DFT results

Calculations on AuCuV4C2 (space group P-6m2) with r²SCAN yield a formation energy of -0.35 eV/atom.
Calculations on C8H10Cl3PTi (space group P-1) with r2SCAN+rVV10 yield an energy above hull of 96 meV/atom, a cohesive energy of 4.63 eV/atom and a density of 1.80 g/cm³.
With r²SCAN, we obtain for GaIr3La2Ge4 (space group P-4m2) a unscreened plasma energy of free electrons of 4.15 eV, a least unscreened plasma energy over polarisations of 2.34 eV, a lowest plasmon of 15.88 eV, a plasmonic quality −ε1/ε2 at 633 nm of 0.24, a sunlight absorbed by an opaque piece of 43 % and a daylight through a 10 nm film of 35 %.
Calculations on Nb2MgS4 (space group Pnnm) with HSE06 yield a calculated least direct gap of 1.41 eV and a calculated band gap with spin-orbit coupling of 0.93 eV.
Calculations on ZnFeMnN (space group R3m) with r²SCAN yield a states at the Fermi level per eV per atom of its element (Mn 3d) of 0.55, a states at the Fermi level per eV per atom of its element (Fe 3d) of 0.84, a states at the Fermi level per eV per atom of its element (Zn 3d) of 0.013 and a states at the Fermi level per eV per atom of its element (N 2p) of 0.17.
Calculations on Ta3Nb (space group Cmcm) with r²SCAN yield a nearest neighbours (Ta–Nb) of 2.85 Å and a nearest neighbours (Ta–Ta) of 2.85 Å.
Calculations on Fe5Mn3 (space group Cmmm) with r²SCAN yield an absorption of a small sphere in water (400 to 700 nm) of 14 μm²/μm³ and an absorption of a small sphere in water (700 to 1350 nm) of 4.3 μm²/μm³.
Calculations on Au6MnHf (space group C2/m) with r²SCAN yield a mean Bader basin volume (Hf) of 12.6 Å³, a mean Bader basin volume (Mn) of 11.5 Å³ and a mean Bader basin volume (Au) of 19.3 Å³.
Calculations on Lu2FeC4 (space group Ibam) with r²SCAN yield a mean Bader charge (Lu) of 1.88 e, a mean Bader charge (Fe) of 0.63 e and a mean Bader charge (C) of -1.10 e.
With r²SCAN, we obtain for Ba6RhAu2 (space group Pnnm) an electrons per atom (filled shells, Ba 5p) of 6.0, a band centre from the Fermi level (filled shells, Ba 5p) of -14.35 eV, an electrons per atom (filled shells, Rh 4d) of 9.1, a band centre from the Fermi level (filled shells, Rh 4d) of -1.88 eV, an electrons per atom (filled shells, Au 5d) of 9.8 and a band centre from the Fermi level (filled shells, Au 5d) of -4.81 eV.
Calculations on LaScGa2Al2 (space group P-3m1) with r²SCAN yield an absorption of a small sphere in water (400 to 700 nm) of 15 μm²/μm³ and an absorption of a small sphere in water (700 to 1350 nm) of 4.4 μm²/μm³.
Calculations on Mo3N2 (space group R-3c) with r²SCAN yield a permittivity at 633 nm (ε1) of 0.09 and a permittivity at 633 nm (ε2) of 27.
Calculations on LiPuSbS4 (space group Imma) with r2SCAN+rVV10 shifted to the HSE06 gap yield a refractive index at long wavelengths of 2.89, an electronic permittivity of 8.34, a refractive index at 589 nm of 2.74, a birefringence at long wavelengths of 0.117, a birefringence at 589 nm of 0.299 and an onset of direct absorption at 1 per μm of 1.05 eV.
With r2SCAN+rVV10, we obtain for LaTiSb2 (space group P4/nmm) an elastic constant (C11) of 118 GPa, an elastic constant (C12) of 64.7 GPa, an elastic constant (C13) of 43.1 GPa, an elastic constant (C33) of 122 GPa, an elastic constant (C44) of 46.9 GPa and an elastic constant (C66) of 64.7 GPa.
Calculations on ordered Ag2Se0.5S0.5 (space group P4mm) with r2SCAN shifted to the HSE06 gap yield a calculated onset above band gap of 1.22 eV, an onset of direct absorption at 10 per μm of 2.56 eV, a direct absorption at 589 nm of 0.00 per μm and an efficiency of an ideal solar cell 0.5 μm thick by direct absorption of 5.6 %.
Calculations on Ca2PdAu (space group P4/mmm) with r²SCAN yield a volume of 22.5 Å³/atom.
With r²SCAN, we obtain for LaY2Mg9 (space group R-3m) an electrons per atom (filled shells, La 5d) of 2.9, a band centre from the Fermi level (filled shells, La 5d) of -1.24 eV, an electrons per atom (filled shells, La 4f) of 0.1, a band centre from the Fermi level (filled shells, La 4f) of -0.75 eV, an electrons per atom (filled shells, Y 4d) of 2.4 and a band centre from the Fermi level (filled shells, Y 4d) of -1.01 eV.
Calculations on GaCo2Ti3 (space group P4/mmm) with r²SCAN yield an electrons per atom (filled shells, Ga 4p) of 2.5 and a band centre from the Fermi level (filled shells, Ga 4p) of -3.27 eV.
With r2SCAN+U shifted to the HSE06 gap, we obtain for Ca5Y3Mn3Ti5O24 (space group P1) a calculated onset above band gap of 0.22 eV, an onset of direct absorption at 10 per μm of 2.32 eV and an efficiency of an ideal solar cell 0.5 μm thick by direct absorption of 18.7 %.
Calculations on GeIrS3 (space group P2_1/m) with r2SCAN+rVV10 yield a reflectance (450 nm) of 35 %, a reflectance (550 nm) of 41 %, a reflectance (633 nm) of 39 % and a reflectance (650 nm) of 38 %.
Calculations on NiCu5Al2 (space group P4/mmm) with r²SCAN yield an interband ε2 (0.5 eV) of 84, an interband ε2 (0.75 eV) of 27, an interband ε2 (1 eV) of 11, an interband ε2 (1.25 eV) of 11, an interband ε2 (1.5 eV) of 16 and an interband ε2 (2 eV) of 9.5.
Calculations on PuCdK2S4 (space group P2/m) with r2SCAN+rVV10 shifted to the HSE06 gap yield a calculated onset above band gap of 0.23 eV, an onset of direct absorption at 10 per μm of 1.90 eV, a direct absorption at 589 nm of 8.8 per μm and an efficiency of an ideal solar cell 0.5 μm thick by direct absorption of 25.3 %.
With r2SCAN+rVV10, we obtain for C3H7ClN8 (space group P-1) a volume of 9.3 Å³/atom.
Calculations on C4H8MnN2O6 (space group C2/c) with r2SCAN+U+rVV10 yield an elastic constant (C11) of 22.9 GPa, an elastic constant (C12) of 11.1 GPa, an elastic constant (C13) of 15.5 GPa, an elastic constant (C22) of 69.3 GPa, an elastic constant (C23) of 34.5 GPa and an elastic constant (C33) of 49.8 GPa.